Computed values

Q: What does GGA-PBEsol give for spinel CuTiCrS4 (Imma)?
A: The net magnetic moment is 0.41 μB/atom.

Q: What does GGA-PBEsol give for the (100) surface of Fe2AlB2 (Cmmm) (8.7 Å film)?
A: The net magnetic moment is 0.38 μB/atom.

Q: What does GGA-PBEsol give for the (10-10) FePd surface (R-3m) (3.9 Å thin film)?
A: The net magnetic moment is 1.72 μB/atom.

Q: What does rSCAN give for HfVSe4 (C2/m)?
A: The net magnetic moment is 0.19 μB/atom.

Q: What does PBE0 give for CoTiO3 (R-3)?
A: The net magnetic moment is 0.60 μB/atom.

Task: estimate the GGA-PBE result for the (110) CoCuAl surface (F-43m) (3.9 Å thin film).
Answer: net magnetic moment 0.36 μB/atom

Task: estimate the GGA-PBEsol result for the (111) L12 Ni3Al surface (4.1 Å thin film).
Answer: net magnetic moment 0.25 μB/atom

Q: What does GGA-PBEsol give for a (0001) surface slab of Ti3Pb (roughly 10 Å in thickness, outermost Pb sites occupied by Al)?
A: The net magnetic moment is 0.26 μB/atom.

Task: estimate the GGA-PBEsol result for the (110) bcc Fe surface (10.0 Å thin film).
Answer: net magnetic moment 2.40 μB/atom

Q: What does r²SCAN give for the (111) surface of VPt3 (Pm-3m) (4.5 Å film)?
A: The net magnetic moment is 0.36 μB/atom.

Q: What does GGA-PBEsol give for a freestanding sheet of FeCl2 (R-3m) (2 monolayers)?
A: The net magnetic moment is 1.33 μB/atom.

Q: What does PW91 give for the (100) beta-MnO2 surface (4.5 Å thin film) (remark: not the ground state)?
A: The net magnetic moment is 1.00 μB/atom.